1. Ba$_2$CuZn [R3m]: DFT-HSE06 calculated bandgap energy 0.00 eV
2. RhNiCuAl$_3$ [P4mm]: DFT-HSE06 calculated bandgap energy 0.00 eV
3. Na3As-type sodium phosphide: DFT-r2SCAN calculated bandgap energy 0.99 eV
4. AlGa$_2$PO$_7$ [Cm]: M06-SX calculated bandgap energy 6.61 eV
5. Ba$_3$GeS$_5$ [P-43m]: DFT-HSE06 calculated bandgap energy 3.49 eV; vs experimental value: Ba3GeS5 (orthorhombic, Pnma): band gap = 3.0 eV (single crystal)
6. InGa$_2$PAs$_2$ [Imm2]: TASK calculated bandgap energy 1.36 eV
7. PtCo$_4$Pd [P2/m]: DFT-HSE06 calculated bandgap energy 0.00 eV
8. CaAgP [P6$_3$/mmc]: DFT-HSE06 calculated bandgap energy 0.85 eV
9. GdGaO3 [R-3c]: DFT-HSE06 calculated bandgap energy 5.78 eV
10. Y$_2$Cu$_3$Si [R-3m]: DFT-HSE06 calculated bandgap energy 0.00 eV
11. wurtzite beryllium oxide: DD-RSH-CAM calculated bandgap energy 11.93 eV; vs experimental value: band gap = 10.2 eV (bromellite)
12. SrSbN [P21/m]: optB86b-vdW calculated bandgap energy 0.00 eV